## Mg2Mn2Ti (I4/mmm)
MACE-MPA-0 (machine-learned potential) results
formation energy per atom: -0.01 eV/atom

## SnAlSe (P4/nmm)
optPBE-vdW results
formation energy per atom: -0.06 eV/atom

## ZnGa3Y4 (Imm2)
HSE06 results
remark: doubtful: it includes the strain energy of another functional's geometry
formation energy per atom: -0.31 eV/atom

## TiMnRu2 (P4/mmm)
MACE-MPA-0 (machine-learned potential) results
formation energy per atom: -0.39 eV/atom

## CaMg2Al2Se6 (P1)
MS1 results
remark: doubtful: it includes the strain energy of another functional's geometry
formation energy per atom: -1.24 eV/atom

## La2LiZnSi2 (P-6m2)
PET-OMAD-S (machine-learned potential) results
formation energy per atom: -0.55 eV/atom

## SrAl2S2Se2 (Cccm)
HSE06 results
formation energy per atom: -1.53 eV/atom

## CaAgP (P63/mmc)
LDA results
formation energy per atom: -0.82 eV/atom

## IrPt2Al2 (P-3m1)
vdW-DF-cx results
formation energy per atom: -0.69 eV/atom

## CsBaHgSb (F-43m)
PBEsol results
formation energy per atom: -0.60 eV/atom

## lithium thiophosphate (P-43m)
LDA+SOC results
remark: doubtful: it includes the strain energy of another functional's geometry
formation energy per atom: -0.98 eV/atom

## Zr2AlC MAX phase (P63/mmc)
PBEsol results
formation energy per atom: -0.72 eV/atom

## Sc3Ge (Pm-3m)
SevenNet-0 (machine-learned potential) results
formation energy per atom: -0.47 eV/atom

## MgCdPb2As4 (I-4)
PBEsol results
formation energy per atom: -0.01 eV/atom

## Sc3Ir3Rh3AlGa2 (Imm2)
r²SCAN+SOC results
formation energy per atom: -1.01 eV/atom

## Ag2ZnSiTe4 (I-4)
PBEsol results
formation energy per atom: -0.13 eV/atom

## Ta2Nb2Mo3Pt (Pmmm)
SCAN+rVV10 results
formation energy per atom: -0.34 eV/atom

## ScPdGa (P-6m2)
HSE06 results
formation energy per atom: -0.95 eV/atom

## ZrFe2Ga (Fm-3m)
RPA@PBEsol results
remark: doubtful: it includes the strain energy of another functional's geometry
formation energy per atom: -0.22 eV/atom

## SnCd4SeTe4 (R3m)
PBEsol results
formation energy per atom: -0.31 eV/atom

## Pb6SSe5 (C2/m)
PBEsol results
formation energy per atom: -0.54 eV/atom

## HfV2S2Se4 (P3m1)
r²SCAN+rVV10 results
formation energy per atom: -1.14 eV/atom

## Ti3Nb3Al2C4 (P-3m1)
optB86b-vdW results
formation energy per atom: -0.72 eV/atom

## KInMo2O8 (P-3m1)
HSE06 results
formation energy per atom: -1.97 eV/atom

## Ba2AlIn3O8 (P3)
PBEsol results
formation energy per atom: -2.08 eV/atom

## Al3Ga2PAs4 (Imm2)
r²SCAN+SOC results
formation energy per atom: -0.58 eV/atom

## La2PdCuGe2 (P-6m2)
MS-PBEl results
remark: doubtful: it includes the strain energy of another functional's geometry
formation energy per atom: -0.84 eV/atom

## SrCa2Te3 (P-3m1)
PBEsol results
formation energy per atom: -1.68 eV/atom

## Ti4HfC4 (I4/m)
r2SCAN results
formation energy per atom: -1.00 eV/atom

## K4Au4SeS3 (Pm)
PET-MAD-S 1.6 (machine-learned potential) results
formation energy per atom: -0.88 eV/atom

## LaMoN3 (Ama2)
r2SCAN results
formation energy per atom: -1.08 eV/atom

## Sn2Pb3S2Te3 (Cm)
BEEF-vdW results
formation energy per atom: -0.43 eV/atom